According to r2SCAN+rVV10, a surface Mo atom (bonded to 2 O and 10 Mo, and to F of the adsorbate; 1.1 Å below the adsorbate-free surface's top heavy atom; one of 2 alike) beside reacted XeF2 (split into Xe (with no bond to the surface) and 2 × F (on Mo)) on O-covered Mo(110) (0.50 ML, threefold sites, 2×1) (adsorbed at an areal density of 0.89/nm²) (remark: other products may be lower) has a shortest bond length Mo-O of 2.03 Å, a longest bond length Mo-O of 2.06 Å, a shortest bond length Mo-Mo of 2.68 Å, a longest bond length Mo-Mo of 3.21 Å and a bond length Mo-F (to the adsorbate) of 2.28 Å.